[r²SCAN+rVV10 with HSE06 band edges] InSb (110) [F-43m]/LaOF (100) [P4/nmm] junction: valence band discontinuity ΔEv (positive if higher in InSb) = 2.62 eV, conduction band discontinuity ΔEc (positive if higher in InSb) = -3.69 eV
[r²SCAN+rVV10 with HSE06 band edges] BaS (100) [Fm-3m]/Ca3GeO (100) [Imma] junction: valence band discontinuity ΔEv (positive if higher in BaS) = -3.47 eV, conduction band discontinuity ΔEc (positive if higher in BaS) = -1.02 eV
[r²SCAN+rVV10 with HSE06 band edges] Gd2Ti2O7 (100) [Fd-3m]/BN (100) [F-43m] junction (remark: 4f levels left out): valence band discontinuity ΔEv (positive if higher in Gd2Ti2O7) = -2.77 eV, conduction band discontinuity ΔEc (positive if higher in Gd2Ti2O7) = -4.07 eV
[r²SCAN+rVV10 with HSE06 band edges] P21/m Zn3Mo2O9(001) on C2/m AlNbO4(20-1): valence band discontinuity ΔEv (positive if higher in Zn3Mo2O9) = -0.649 eV, conduction band discontinuity ΔEc (positive if higher in Zn3Mo2O9) = -1.36 eV
[r²SCAN+rVV10 with HSE06 band edges] InGaP2 (100) [P-4m2] [zincblende (110)]/ZnSe (110) [F-43m] junction: valence band discontinuity ΔEv (positive if higher in InGaP2) = 0.586 eV, conduction band discontinuity ΔEc (positive if higher in InGaP2) = 0.0245 eV
[r²SCAN+rVV10 with HSE06 band edges] BaSe (100) [Fm-3m]/Sr4P2O (001) [I4/mmm] junction: valence band discontinuity ΔEv (positive if higher in BaSe) = -0.785 eV, conduction band discontinuity ΔEc (positive if higher in BaSe) = -0.0233 eV
[r²SCAN+rVV10 with HSE06 band edges] Sr3SiO5 (110) [P4/ncc]/TaON (100) [P21/c] junction: valence band discontinuity ΔEv (positive if higher in Sr3SiO5) = 0.510 eV, conduction band discontinuity ΔEc (positive if higher in Sr3SiO5) = 3.04 eV
[r²SCAN+rVV10 with HSE06 band edges] P4/nmm CaHI(001) on R-3m NaTmS2(10-14) (remark: 4f levels left out): valence band discontinuity ΔEv (positive if higher in CaHI) = -1.25 eV, conduction band discontinuity ΔEc (positive if higher in CaHI) = -0.507 eV